Calculated properties

tetragonal RuAu (P4/nmm, no. 129), in the NiAu lattice by PBEsol => lowest optical phonon at the zone centre (negative if imaginary) 137.8 cm⁻¹
triclinic SiGeO₄ (P1, no. 1), at p = 2 GPa by rigid-ion Morse (force field) => lowest optical phonon at the zone centre (negative if imaginary) 73.34 cm⁻¹
tetragonal FePtNi (I4mm, no. 107), +2.4% biaxial strain in (110), no Poisson relaxation by PBEsol => lowest optical phonon at the zone centre (negative if imaginary) 112.7 cm⁻¹
L12 Fe₃Pt (Pm3̄m, no. 221) by PBEsol => lowest optical phonon at the zone centre (negative if imaginary) 142.2 cm⁻¹
V2CuS4 (Imm2), at 10 GPa by MACE-MPA-0 (machine-learned potential) => lowest optical phonon at the zone centre (negative if imaginary) -44.09 cm⁻¹
orthorhombic Al₂BAs₂Sb (Imm2, no. 44) by r2SCAN => lowest optical phonon at the zone centre (negative if imaginary) 103.7 cm⁻¹, mean lattice thermal conductivity at 300 K 66.73 W/(m K), mean lattice thermal conductivity at 300 K with a single isotope of each element 68.95 W/(m K)
cubic Co₃Si (Fm3̄m, no. 225) by r2SCAN => lowest optical phonon at the zone centre (negative if imaginary) 261.7 cm⁻¹
hexagonal calcium disilicide (P6/mmm, no. 191), in the BaSi₂ lattice by SevenNet-0 (machine-learned potential) => lowest optical phonon at the zone centre (negative if imaginary) -150.8 cm⁻¹